With DFT-PBEsol, we obtain for BaSrZn2Ge2 [P-3m1] an elastic constant C33 of 63.03 GPa, an elastic constant C44 of 33.35 GPa, a Drude plasma energy (mean over directions) of 2.099 eV, a Drude plasma energy (in the basal plane) of 2.465 eV, a resistivity times mean free path, ρλ (mean over directions) of 51.79 10⁻¹⁶ Ω m² and a resistivity times mean free path, ρλ (in the basal plane) of 39.11 10⁻¹⁶ Ω m².
With DFT-PBEsol, we obtain for NiSnSb [F-43m, No. 216] (remark: without LO-TO splitting) a highest zone-center phonon frequency of 144 cm-1.